Q: What does PET-MAD-S 1.6+D3(BJ) (machine-learned potential) give for Ba2SF2 [P-3m1, #164]?
A: The incompressibility is 54 GPa.

Q: What does PBEsol give for La3Y3Hg3Mg2Al [Imm2]?
A: The incompressibility is 54 GPa.

Q: What does rVV10 give for PbHfS3Te [P3m1, #156]?
A: The incompressibility is 32 GPa.

Q: What does PBEsol give for Ta2ScLaO8 [C2, #5]?
A: The incompressibility is 147 GPa.

Task: estimate the PET-OMat-S (machine-learned potential) result for WMoTi6Ge4 [C2/m, #12].
Answer: incompressibility 143 GPa

Q: What does SevenNet-l3i5+D3(BJ) (machine-learned potential) give for ZnCdAl2Cl8 [P1]?
A: The incompressibility is 9 GPa.

Q: What does PBEsol give for CsCl-type IrGa [Pm-3m]?
A: The incompressibility is 245 GPa.

Q: What does PBEsol give for TiAgKF6 [P312, #149]?
A: The incompressibility is 23 GPa.

Task: estimate the PET-OMat-S (machine-learned potential) result for Ir3Mg [Imm2, #44].
Answer: incompressibility 248 GPa

Task: estimate the SevenNet-0 (machine-learned potential) result for CdZn2Pd6V3 [Cmmm, #65].
Answer: incompressibility 163 GPa

Task: estimate the PBEsol result for Cu4SrP2 [R-3m, #166].
Answer: incompressibility 101 GPa

Q: What does HSE06 give for Nb4CN [P-3m1, #164]?
A: The incompressibility is 256 GPa.

Q: What does MACE-MPA-0+D3(BJ) (machine-learned potential) give for Ba3P2O2S6 [P-3m1]?
A: The incompressibility is 37 GPa.

Task: estimate the PBEsol result for TlRuBa2O6 [Fm-3m, #225] (remark: not the ground state).
Answer: incompressibility 134 GPa

Q: What does PET-OMAD-S (machine-learned potential) give for SnGaMg4 [P4/mmm, #123]?
A: The incompressibility is 41 GPa.

Q: What does PET-OMat-S (machine-learned potential) give for FeZnSb [P4/nmm, #129]?
A: The incompressibility is 100 GPa.

Q: What does r²SCAN give for Sc3Li2Zn [P4/mmm]?
A: The incompressibility is 46 GPa.

Q: What does r²SCAN give for AlTiSc2 [Fm-3m, #225] (remark: doubtful)?
A: The incompressibility is 72 GPa.

Task: estimate the PBEsol result for Al3InPSb3 [R3m, #160].
Answer: incompressibility 57 GPa

Task: estimate the LDA result for NaAgLiRhH6 [F-43m].
Answer: incompressibility 68 GPa

Q: What does MACE-MPA-0 (machine-learned potential) give for Al2Zn2MgBa [P-3m1, #164]?
A: The incompressibility is 42 GPa.

Q: What does PBEsol give for Zr3Hf3Ge2Si [P-62m]?
A: The incompressibility is 138 GPa.

Q: What does PET-OMAD-S (machine-learned potential) give for MoZr4 [I4/m, #87]?
A: The incompressibility is 91 GPa.

Q: What does PBEsol give for Sc4AsP2Bi [P2/m, #10]?
A: The incompressibility is 90 GPa.